{"formula": "K3Ni(CO3)(PO4)", "sg": "Pmmn", "xc": "r2SCAN+U", "electron DOS effective mass [m₀]": 30, "conduction band effective density of states Nc at 300 K [per cm³]": 4.1e+21, "energy difference from the first conduction band to the next with the same spin [eV]": 0.00, "hole eff. mass [m₀]": 15, "hole density-of-states effective mass [m₀]": 12, "valence-band effective DOS at 300 K [per cm³]": 1.1e+21}
{"formula": "TlHgAuS2", "sg": "P2/c", "xc": "r2SCAN+rVV10", "electron DOS effective mass [m₀]": 0.33, "conduction band effective density of states Nc at 300 K [per cm³]": 4.7e+18, "energy separation to the next conduction band [eV]": 1.12, "hole eff. mass [m₀]": 0.83, "hole density-of-states effective mass [m₀]": 1.2, "valence-band effective DOS at 300 K [per cm³]": 3.5e+19}
{"formula": "SrIn2USe4", "sg": "P2/m, No. 10", "xc": "r2SCAN+rVV10", "electron DOS effective mass [m₀]": 2.4, "conduction band effective density of states Nc at 300 K [per cm³]": 9e+19, "energy difference from the first conduction band to the next with the same spin [eV]": 0.18, "hole eff. mass [m₀]": 0.87, "hole density-of-states effective mass [m₀]": 0.94, "valence-band effective DOS at 300 K [per cm³]": 2.3e+19}
{"formula": "Li6Sr3Nb2O11", "sg": "Pmma, No. 51", "xc": "r²SCAN", "electron DOS effective mass [m₀]": 2.5, "conduction band effective density of states Nc at 300 K [per cm³]": 1e+20, "energy separation to the next conduction band [eV]": 0.04, "hole eff. mass [m₀]": 3.1, "hole density-of-states effective mass [m₀]": 4.0, "valence-band effective DOS at 300 K [per cm³]": 2e+20}
{"formula": "Ba2ThS4", "sg": "Pbam, No. 55", "xc": "r2SCAN+rVV10", "electron DOS effective mass [m₀]": 0.74, "conduction band effective density of states Nc at 300 K [per cm³]": 1.6e+19, "energy separation to the next conduction band [eV]": 0.30, "hole eff. mass [m₀]": 2.3, "hole density-of-states effective mass [m₀]": 3.0, "valence-band effective DOS at 300 K [per cm³]": 1.3e+20}
{"formula": "Li3Nd2SmTe6", "sg": "C2/m, No. 12", "xc": "r2SCAN+rVV10", "electron DOS effective mass [m₀]": 1.0, "conduction band effective density of states Nc at 300 K [per cm³]": 2.6e+19, "energy separation to the next conduction band [eV]": 0.39, "hole eff. mass [m₀]": 0.52, "hole density-of-states effective mass [m₀]": 0.95, "valence-band effective DOS at 300 K [per cm³]": 2.3e+19}
{"formula": "Ti3O3N2", "sg": "Cm", "xc": "r²SCAN", "electron DOS effective mass [m₀]": 1.6, "conduction band effective density of states Nc at 300 K [per cm³]": 5.3e+19, "energy separation to the next conduction band [eV]": 0.31, "hole eff. mass [m₀]": 2.0, "hole density-of-states effective mass [m₀]": 3.2, "valence-band effective DOS at 300 K [per cm³]": 1.4e+20}
{"formula": "Tl2GaTiBr6", "sg": "P-1, No. 2", "xc": "r2SCAN+U+rVV10", "electron DOS effective mass [m₀]": 4.0, "conduction band effective density of states Nc at 300 K [per cm³]": 2e+20, "energy difference from the first conduction band to the next with the same spin [eV]": 0.04, "hole eff. mass [m₀]": 7.9, "hole density-of-states effective mass [m₀]": 7.1, "valence-band effective DOS at 300 K [per cm³]": 4.8e+20}
{"formula": "Hg2TcF6", "sg": "P-1", "xc": "r²SCAN", "electron DOS effective mass [m₀]": 0.96, "conduction band effective density of states Nc at 300 K [per cm³]": 2.4e+19, "energy difference from the first conduction band to the next with the same spin [eV]": 0.36, "hole eff. mass [m₀]": 4.4, "hole density-of-states effective mass [m₀]": 4.0, "valence-band effective DOS at 300 K [per cm³]": 2e+20}
{"formula": "C8H14Cl4CuN4S2", "sg": "P-1, No. 2", "xc": "r2SCAN+rVV10", "electron DOS effective mass [m₀]": 4.5, "conduction band effective density of states Nc at 300 K [per cm³]": 2.4e+20, "energy difference from the first conduction band to the next with the same spin [eV]": 0.01, "energy offset to the CBM of the other spin channel [eV]": 2.99, "hole eff. mass [m₀]": 17, "hole density-of-states effective mass [m₀]": 8.2}
{"formula": "Zr3O3N2", "sg": "Cmcm", "xc": "r²SCAN", "electron DOS effective mass [m₀]": 1.6, "conduction band effective density of states Nc at 300 K [per cm³]": 5.1e+19, "energy separation to the next conduction band [eV]": 0.00, "hole eff. mass [m₀]": 1.1, "hole density-of-states effective mass [m₀]": 2.8, "valence-band effective DOS at 300 K [per cm³]": 1.2e+20}
{"formula": "BaAl2(P2O7)2", "sg": "P-1, No. 2", "xc": "r²SCAN", "electron DOS effective mass [m₀]": 0.66, "conduction band effective density of states Nc at 300 K [per cm³]": 1.3e+19, "energy separation to the next conduction band [eV]": 0.96, "hole eff. mass [m₀]": 4.7, "hole density-of-states effective mass [m₀]": 7.4, "valence-band effective DOS at 300 K [per cm³]": 5.1e+20}
{"formula": "Ba2SrNpS6", "sg": "P21/c", "xc": "r2SCAN+rVV10", "electron DOS effective mass [m₀]": 8.2, "conduction band effective density of states Nc at 300 K [per cm³]": 5.9e+20, "energy difference from the first conduction band to the next with the same spin [eV]": 0.00, "hole eff. mass [m₀]": 6.6, "hole density-of-states effective mass [m₀]": 9.0, "valence-band effective DOS at 300 K [per cm³]": 6.8e+20}
{"formula": "HfSnO4", "sg": "I41/a", "xc": "r²SCAN", "electron DOS effective mass [m₀]": 0.42, "conduction band effective density of states Nc at 300 K [per cm³]": 6.8e+18, "energy separation to the next conduction band [eV]": 1.52, "hole eff. mass [m₀]": 3.6, "hole density-of-states effective mass [m₀]": 7.5, "valence-band effective DOS at 300 K [per cm³]": 5.2e+20}
{"formula": "K2PbI4", "sg": "Cmmm, No. 65", "xc": "r2SCAN+rVV10", "electron DOS effective mass [m₀]": 1.9, "conduction band effective density of states Nc at 300 K [per cm³]": 6.8e+19, "energy separation to the next conduction band [eV]": 0.66, "hole eff. mass [m₀]": 2.5, "hole density-of-states effective mass [m₀]": 8.4, "valence-band effective DOS at 300 K [per cm³]": 6.1e+20}
{"formula": "KLuZnS3", "sg": "Cmcm, No. 63", "xc": "r²SCAN", "electron DOS effective mass [m₀]": 0.77, "conduction band effective density of states Nc at 300 K [per cm³]": 1.7e+19, "energy separation to the next conduction band [eV]": 0.31, "hole eff. mass [m₀]": 0.83, "hole density-of-states effective mass [m₀]": 1.4, "valence-band effective DOS at 300 K [per cm³]": 4.4e+19}
{"formula": "K2Li(NH2)3", "sg": "P42/m", "xc": "r²SCAN", "electron DOS effective mass [m₀]": 0.53, "conduction band effective density of states Nc at 300 K [per cm³]": 9.6e+18, "energy separation to the next conduction band [eV]": 0.93, "hole eff. mass [m₀]": 17, "hole density-of-states effective mass [m₀]": 17, "valence-band effective DOS at 300 K [per cm³]": 1.8e+21}
{"formula": "SrAg2MgF6", "sg": "P21/c, No. 14", "xc": "r²SCAN", "electron DOS effective mass [m₀]": 0.52, "conduction band effective density of states Nc at 300 K [per cm³]": 9.4e+18, "energy separation to the next conduction band [eV]": 2.00, "hole eff. mass [m₀]": 12, "hole density-of-states effective mass [m₀]": 12, "valence-band effective DOS at 300 K [per cm³]": 1e+21}
{"formula": "CoInF5", "sg": "C2/c, No. 15", "xc": "r2SCAN+U", "electron DOS effective mass [m₀]": 0.52, "conduction band effective density of states Nc at 300 K [per cm³]": 9.4e+18, "energy difference from the first conduction band to the next with the same spin [eV]": 1.03, "hole density-of-states effective mass [m₀]": 20, "valence-band effective DOS at 300 K [per cm³]": 2.2e+21, "energy offset ΔE to the next same-spin valence band [eV]": 0.00}
{"formula": "Mn3O4F2", "sg": "P1", "xc": "r2SCAN+U", "electron DOS effective mass [m₀]": 1.7, "conduction band effective density of states Nc at 300 K [per cm³]": 5.4e+19, "energy difference from the first conduction band to the next with the same spin [eV]": 0.35, "energy offset to the CBM of the other spin channel [eV]": 1.32, "hole eff. mass [m₀]": 4.1, "hole density-of-states effective mass [m₀]": 4.9}
{"formula": "MgMnF4", "sg": "Cmmm", "xc": "r2SCAN+U", "electron DOS effective mass [m₀]": 0.33, "conduction band effective density of states Nc at 300 K [per cm³]": 4.8e+18, "energy offset to the CBM of the other spin channel [eV]": 0.72, "hole eff. mass [m₀]": 4.4, "hole density-of-states effective mass [m₀]": 11, "valence-band effective DOS at 300 K [per cm³]": 9.7e+20}
{"formula": "Na3As", "sg": "P63/mmc, No. 194", "xc": "r²SCAN", "electron DOS effective mass [m₀]": 0.10, "conduction band effective density of states Nc at 300 K [per cm³]": 8.5e+17, "energy separation to the next conduction band [eV]": 2.02, "hole eff. mass [m₀]": 1.8, "hole density-of-states effective mass [m₀]": 3.9, "valence-band effective DOS at 300 K [per cm³]": 1.9e+20}
{"formula": "Ga4Cr2O9", "sg": "P-3c1, No. 165", "xc": "r2SCAN+U", "electron DOS effective mass [m₀]": 6.5, "conduction band effective density of states Nc at 300 K [per cm³]": 4.1e+20, "energy difference from the first conduction band to the next with the same spin [eV]": 0.00, "hole eff. mass [m₀]": 5.2, "hole density-of-states effective mass [m₀]": 6.3, "valence-band effective DOS at 300 K [per cm³]": 4e+20}
{"formula": "Ca2La3Si3O13", "sg": "P63/m, No. 176", "xc": "r²SCAN", "electron DOS effective mass [m₀]": 4.9, "conduction band effective density of states Nc at 300 K [per cm³]": 2.8e+20, "energy difference from the first conduction band to the next with the same spin [eV]": 0.45, "hole eff. mass [m₀]": 5.9, "hole density-of-states effective mass [m₀]": 7.8, "valence-band effective DOS at 300 K [per cm³]": 5.5e+20}
{"formula": "Ba2La4CuPtO10", "sg": "Cmmm, No. 65", "xc": "r²SCAN", "electron DOS effective mass [m₀]": 15, "conduction band effective density of states Nc at 300 K [per cm³]": 1.5e+21, "energy difference from the first conduction band to the next with the same spin [eV]": 1.21, "energy offset to the CBM of the other spin channel [eV]": 1.15, "hole eff. mass [m₀]": 4.1, "hole density-of-states effective mass [m₀]": 5.4}
{"formula": "Cr2NiB2", "sg": "Immm, No. 71", "xc": "r²SCAN", "electron DOS effective mass [m₀]": 4.0, "conduction band effective density of states Nc at 300 K [per cm³]": 2e+20, "energy difference from the first conduction band to the next with the same spin [eV]": 0.88, "hole eff. mass [m₀]": 2.2, "hole density-of-states effective mass [m₀]": 5.2, "valence-band effective DOS at 300 K [per cm³]": 3e+20}
{"formula": "LaY7O12", "sg": "I212121, No. 24", "xc": "r²SCAN", "electron DOS effective mass [m₀]": 0.60, "conduction band effective density of states Nc at 300 K [per cm³]": 1.2e+19, "energy separation to the next conduction band [eV]": 0.50, "hole eff. mass [m₀]": 4.6, "hole density-of-states effective mass [m₀]": 6.1, "valence-band effective DOS at 300 K [per cm³]": 3.8e+20}
{"formula": "TlPuSn2Cl8", "sg": "P-1, No. 2", "xc": "r2SCAN+rVV10", "electron DOS effective mass [m₀]": 9.7, "conduction band effective density of states Nc at 300 K [per cm³]": 7.5e+20, "energy difference from the first conduction band to the next with the same spin [eV]": 0.00, "energy offset to the CBM of the other spin channel [eV]": 1.36, "hole density-of-states effective mass [m₀]": 19, "valence-band effective DOS at 300 K [per cm³]": 2.1e+21}
{"formula": "NaPaP2", "sg": "R-3m, No. 166", "xc": "r²SCAN", "electron DOS effective mass [m₀]": 11, "conduction band effective density of states Nc at 300 K [per cm³]": 9e+20, "energy separation to the next conduction band [eV]": 0.08, "hole eff. mass [m₀]": 1.2, "hole density-of-states effective mass [m₀]": 8.5, "valence-band effective DOS at 300 K [per cm³]": 6.2e+20}
{"formula": "Tl2CoGeO6", "sg": "R3, No. 146", "xc": "r2SCAN+U", "electron DOS effective mass [m₀]": 0.21, "conduction band effective density of states Nc at 300 K [per cm³]": 2.3e+18, "energy difference from the first conduction band to the next with the same spin [eV]": 2.02, "hole eff. mass [m₀]": 2.7, "hole density-of-states effective mass [m₀]": 3.6, "valence-band effective DOS at 300 K [per cm³]": 1.7e+20}
{"formula": "LiSr2InBr6", "sg": "R3, No. 146", "xc": "r2SCAN+rVV10", "electron DOS effective mass [m₀]": 0.99, "conduction band effective density of states Nc at 300 K [per cm³]": 2.5e+19, "energy separation to the next conduction band [eV]": 0.81, "hole eff. mass [m₀]": 5.4, "hole density-of-states effective mass [m₀]": 9.4, "valence-band effective DOS at 300 K [per cm³]": 7.3e+20}
{"formula": "Ag2Te", "sg": "P-3m1", "xc": "r2SCAN+rVV10", "electron DOS effective mass [m₀]": 0.056, "conduction band effective density of states Nc at 300 K [per cm³]": 3.3e+17, "energy separation to the next conduction band [eV]": 1.30, "hole eff. mass [m₀]": 0.66, "hole density-of-states effective mass [m₀]": 2.1, "valence-band effective DOS at 300 K [per cm³]": 7.5e+19, "experimental value": "Ag2Te (β, Fm-3m): hole mass = 1.5 m_e"}